trisilylamine adsorbed on bare Si(100), with buckled dimers (p(2×2)), coverage 0.85 per nm², reacted: split into Si3NH8 (on Si) and H (on Si), 1 Si-H bond opened by ωB97M-V//r²SCAN+rVV10 (remark: the same calculation in r2SCAN+rVV10 missed its lab check; other products may be lower) → energy change on reactive adsorption of the gas-phase molecule (negative if exothermic) -2.91 eV
AlH3F(ads) → AlH3(ads) + F(ads) on Al-terminated γ-TiAl(110) by harmonic transition-state theory on RPBE//rev-vdW-DF2 (remark: the barrier may be far too high, as the path may not begin at the reactant's lowest pose) → 300 °C reverse rate constant per site at unit coverages, log10(k/s⁻¹) 11.3
pristine (-111) facet of m-HfO2, C atom (bonded to O and Mo, and to O of the surface) of intact adsorbed Mo(CO)6, coverage 0.76 per nm² by PBEsol ΔSCF on r²SCAN+rVV10 geometries (remark: not checked against measurements; less sure, as electrons probably drifted into a level that the hole pulls down) → core-level C 1s binding-energy shift (relative to C bonded to O and Mo in gaseous hexacarbonylmolybdenum) -1.31 eV
elementary step Ir(CH2CHCH2)3* + * → Ir(CH2CHCH2)2(CH2CHCH)* + H* on Ir(111) by optB88-vdW//rev-vdW-DF2 (remark: this method puts whole depositions too far uphill) → surface reaction energy ΔE, each adsorbate in its own cell -2.57 eV
hydroxyl-covered (0001) face of alpha-Al2O3 with 15.3 bridged OH groups/nm², band of the O-H stretch of OH bonded to two Al (the lower in wavenumber of 2 such; one mode per cell) at the reacting site before the step O-H* + SiMe3Cl → O-SiMe3* + HCl, 1.4 nm² cell by rev-vdW-DF2 (remark: such values missed their lab check in r2SCAN+rVV10) → harmonic vibrational frequency 3672 cm^-1
AlN(10-10) with 1 ML NH2 atop surface Al and 1 ML H atop surface N (one per site), band of the Al-N stretch of NH2 bonded to Al (mixed with the motion of the slab's own bonds; one mode per cell) at the reacting site after the step N-H* + HfCl4 → N-HfCl3* + HCl, 0.9 nm² cell by r²SCAN+rVV10 (remark: not checked against measurements; noisy force constants; the product may have lower forms) → infrared intensity per cell for polarization perpendicular to the surface 21 km/mol
gas-phase reaction AlH2(tBu) → AlH3 + Me2C=CH2 by CCSD(T)//PBE0-D3(BJ) (remark: not checked against measurements) → ΔH_rxn at 298 K 82.4 kJ/mol
clean (110) surface of molybdenum, reaction MoCl5 → MoCl5* (between the inhibitors) at a full inhibitor layer of 1-octanethiol (bound by OctSH → C8H17S* + ½ H2; 5.9 per nm²), less one molecule per cell,, 1.54 nm² cell, gas at 10 Pa by transition-state theory on rev-vdW-DF2//r²SCAN+rVV10 (remark: not checked against measurements; each molecule is taken to wait as the bound ion; from a constrained structure, not a true saddle; its electronic state is in doubt; the adsorbed precursor is ionized, so this holds only at about one per cell; the inhibitors move aside, over an unknown barrier; the reference layer relaxed to a lower form; the top may be a constrained point on the way into the layer; with estimated vibrations) → log10(net TOF / s⁻¹) at 250 °C, without competing reactions -2.0, log10(net TOF / s⁻¹) at 400 °C, without competing reactions -1.8, log10(net TOF / s⁻¹) at 550 °C, without competing reactions -1.6
Cr + Nb system (two neutral atoms in free space), lowest electronic state found, relative to the separate atoms by scalar-relativistic LDA (remark: not checked against measurements) → interaction energy ΔE_int at 1.2 Å 26.69 eV, interaction energy ΔE_int at 1.3 Å 12.06 eV, interaction energy ΔE_int at 1.4 Å 3.509 eV, interaction energy ΔE_int at 1.5 Å -1.164 eV, interaction energy ΔE_int at 1.6 Å -3.404 eV, interaction energy ΔE_int at 1.8 Å -4.495 eV
loss of Cl⁻ from gaseous SiCl2(NiPr2)⁻ to give SiCl(NiPr2) by ωB97M-V//ωB97X-D3(BJ) (remark: not checked against measurements) → E_diss at 0 K 1.47 eV
Ni2Al3 (space group P-3m1), interstitial H by r²SCAN (remark: not checked against measurements) → E_f − E_f,min for H sites, Ni-rich limit bounded by zero native defect formation energy 0.00 eV, E_f − E_f,min for H sites, Al-rich limit bounded by zero native defect formation energy 0.00 eV, formation energy relative to the most stable H site, at the midpoint of the chemical potential range 0.00 eV
rock-salt MgO, Cr in an interstitial position by HSE06 (remark: a lower state may be missing; this method missed its lab check) → lowest charge state that is stable 0.00 e
4H-SiC (space group P63mc), B on C's site next to N on C's site, 4H polytype, charge +1, spin 1/2, on the hexagonal site of C and the quasi-cubic site of C, about C1 symmetry, nucleus: Si with 3 C at 1.87 to 1.90 Å and 1 B at 2.00 Å, 2.0 Å from the atom with the most spin by HSE06 → net spin within the atom's Voronoi cell 0.099 electrons, spin-up minus spin-down s occupation in the atom's PAW sphere 0.004 electrons, p-orbital spin population in the atom's PAW sphere 0.058 electrons, integrated d spin density inside the atomic PAW sphere 0.014 electrons
Si(SiH3)2(OH)-SiH3 + HO2⁻ reaction in water (Si–Si bond oxidation, silicon cluster model), 2 further explicit waters, etchant at 1 mol/L, multistep oxidation by ωB97M-V/C-PCM//B3LYP-D4 (remark: this method missed its lab check) → largest free energy barrier at 25 °C measured from the reactants or any preceding minimum 22.1 kJ/mol, base-10 logarithm of the per-bond Eyring rate in s⁻¹ at 25 °C and an etchant concentration of 1 mol L⁻¹ 8.9
NbN (space group P-6m2, no. 187), interstitial W (W_{i}) diffusion by r²SCAN → QTAIM (Bader) net atomic charge of W at the saddle point 0.77 e, local magnetic moment on W in the transition state 0.0 Bohr magnetons, relaxation volume at the saddle point 26.6 Å3, shortest W-N interatomic distance at the saddle point 1.84 angstrom, shortest W-Nb interatomic distance at the saddle point 2.23 angstrom
bare W(110), reaction HfCl4 → HfCl3* + Cl* at a full inhibitor layer of trimethylamine (bound by NMe3 → C3H8N* + ½ H2; 3.4 per nm²), less one molecule per cell,, 1.48 nm² cell by r²SCAN+rVV10 (remark: the inhibitors move aside, over an unknown barrier) → reacting Hf-Cl distance at the transition state 3.29 angstrom, reacting Cl-W distance at the transition state 2.51 angstrom
silicon-rich hydrogenated amorphous silicon nitride (SiN:H) with 13% H (modelled as Si52N56H16), reaction Si-H + HF → Si-F + H2 of one molecule with one Si-H bond, at one 1.47 Å bond picked for a low transition state, with the attacked Si bonded to 1 H and 3 N, and the leaving H to 1 Si, at the transition state by r²SCAN+rVV10 (remark: the glass is a bond-switching model; the highest of 2 saddles; the H passes by way of another atom) → Bader effective charge of the Si being attacked 2.99 e, partial charge (Bader) on the leaving H -0.64 e, Bader effective charge of the F atom originating from the molecule -0.80 e, QTAIM charge of the transferred H atom 0.66 e
gaseous AlMe(O2CH), name: (formato)(methyl)aluminium by B2GP-PLYP-D3(BJ)//ωB97X-D3(BJ) (remark: not checked against measurements) → vertical ionisation energy (VIE) 7.34 eV, AIE 6.28 eV, electron affinity (vertical) 0.48 eV, adiabatic electron affinity (rearranged anion) 1.09 eV, vertical photodetachment energy of the anion in its rearranged form 2.03 eV
amorphous InGaZnO4 of low density (5.24 g/cm³), O atom (bonded to 2 Ga and 1 Zn; 3.12 Å from the defect) at an O vacancy holding two H (charge +2; as one H on metal and a hydroxyl; the missing O was bonded to 2 In and 1 Ga; nearest metals Ga at 1.8 Å, In at 2.3 Å, In at 2.4 Å, Ga at 3.2 Å and In at 3.4 Å) by r²SCAN (remark: not checked against measurements; a learned potential made the glass; without the cell's charged background, about 0.2 eV higher per unit of positive charge; with the core hole its sign may differ) → initial-state ΔBE(O 1s) vs. the O mean in the defect-free film 0.21 eV, initial-state contribution to the O 1s binding energy shift, referenced to the same atom with no defect present 0.63 eV
gas-phase ion-pair formation e⁻ + SiMe(NH2)2 → Si(NH2)2⁺ + CH3⁻ + e⁻ by B2GP-PLYP-D3(BJ)//ωB97X-D3(BJ) (remark: not checked against measurements) → thermochemical reaction threshold ΔE(0 K) 9.80 eV
H-free amorphous silicon oxycarbide with 9 at.% C (Si42C10O64 model), one CO2 molecule, at one cell's lowest site, centred 2.9 Å from the nearest atom of the undisturbed glass, closest contact C to O 2.88 Å by PBE0-D3(BJ) on r²SCAN+rVV10 geometries (remark: not checked against measurements; the glass is a bond-switching model; for the intact gas, which may also react with the glass) → solution energy (relative to the free gas, negative if bound) -0.47 eV
CoSi2 (space group Fm-3m), free-standing 3.07 nm thick (111) film, 30 atomic layers, both faces Si-terminated and cut 0.77 Å above the next Co layer, with 8.2 O atoms/nm² adsorbed in an ordered layer on the top face by RPBE on rescaled r²SCAN geometries (remark: this method missed its lab check on elements' work functions) → (Φ_top + Φ_bottom)/2 5.91 eV
gaseous IrH(PF3), name: hydrido(trifluorophosphine)iridium by B2GP-PLYP-D3(BJ)//ωB97X-D3(BJ) (remark: not checked against measurements; includes a large, rough spin-orbit shift) → AEA 2.22 eV
alpha-Si3N4, Ge replacing Si, on the 6c site with 4 N neighbours at a mean 1.74 Å, with the pure elements as reservoirs by HSE06 (remark: not checked against measurements) → formation energy ΔE_f with the Fermi level at the center of the bandgap 2.58 eV, equilibrium charge state for a mid-gap Fermi level 0.00 e, formation energy in the 0 charge state with the Fermi level at the valence band maximum 2.58 eV, formation energy in the -2 charge state with the Fermi level at the valence band maximum 12.62 eV
CH3I* on Al/Co-terminated CoAl(110) by optB88-vdW//rev-vdW-DF2 (remark: the same calculation in rev-vdW-DF2 missed its lab check) → adsorption energy E_ads (negative = bound) -0.95 eV, E_f [CH4(g)/HI(g)/H2(g) reference] -0.32 eV
CN overlayer on tetragonal MoSi2(112) with Si termination, 1.24 nm² cell by rev-vdW-DF2 → work function for an areal density of 0.8 adsorbates per nm² 5.41 eV, average net Bader charge on each adsorbate at 0.8 nm^-2 -0.86 e, work function for an areal density of 3.2 adsorbates per nm² 6.88 eV, average net Bader charge on each adsorbate at 3.2 nm^-2 -0.89 e, work function for an areal density of 4.8 adsorbates per nm² 7.46 eV, average net Bader charge on each adsorbate at 4.8 nm^-2 -0.91 e
rhombohedral YOF (space group R-3m), Ti on Y's site by r²SCAN → shortest Ti–O bond length, q = +1 1.86 angstrom, distance of the Ti atom from the lattice site, charge +1 0.51 angstrom, shortest Ti–O bond length, q = 0 1.96 angstrom, distance of the Ti atom from the lattice site, charge 0 0.33 angstrom, shortest Ti–O bond length, q = -1 2.24 angstrom, distance of the Ti atom from the lattice site, charge -1 0.06 angstrom
interface between fcc Cu(111) and hcp Ru(0001) with 6.8 interfacial carbon atoms per nm², listed from the bottom up, matched at 13:12 surface cells, strained by up to 1.4%, each crystal's close-packed rows turned from the last one's by 16° by r²SCAN (remark: an idealized interface) → Bader net charge per nm² of interface, C -5.7 e/nm²
Mn + Rb system (two neutral atoms in free space), lowest electronic state found, relative to the separate atoms by scalar-relativistic r²SCAN (remark: not checked against measurements) → interaction energy ΔE_int at 2 Å 2.963 eV, interaction energy ΔE_int at 2.2 Å 1.738 eV, interaction energy ΔE_int at 2.4 Å 1.013 eV, interaction energy ΔE_int at 2.6 Å 0.554 eV, interaction energy ΔE_int at 2.8 Å 0.272 eV, interaction energy ΔE_int at 3 Å 0.118 eV
NH3(ads) on Ru(0001), 1.02 nm² cell by rev-vdW-DF2 → work function for an areal density of 1.0 adsorbates per nm² 4.46 eV, average net Bader charge on each adsorbate at 1.0 nm^-2 0.13 e, work function for an areal density of 2.0 adsorbates per nm² 3.79 eV, average net Bader charge on each adsorbate at 2.0 nm^-2 0.11 e, work function for an areal density of 2.9 adsorbates per nm² 3.31 eV, average net Bader charge on each adsorbate at 2.9 nm^-2 0.08 e
the reaction Al(C2H5)Cl2* → AlCl2* + C2H5* on Al-terminated Al3Ta(110) by optB88-vdW//rev-vdW-DF2 (remark: the same calculation in rev-vdW-DF2 missed its lab check; the saddle is mainly another motion than the bond's breaking) → barrier height from the adsorbed reactant to the transition state 0.67 eV, saddle-point energy with respect to the gaseous reactant -1.40 eV
polar orthorhombic Hf0.5Zr0.5O2 (space group 29) with cation-site Ba at 3.12% and compensating O vacancies on 1.56% of the O sublattice, (111) film at +2% biaxial strain, one quasi-random Zr16Hf15BaO63 cell, single domain, axis 1 the long one and 3 along the polarization as counted from fluorite by LDA (remark: not checked against measurements) → piezoelectric stress constant e33 -1.42 C/m2, piezoelectric stress constant e31 -1.65 C/m2, piezoelectric stress constant e32 -1.69 C/m2, piezoelectric stress constant e15 -0.30 C/m2, piezoelectric stress constant e24 0.67 C/m2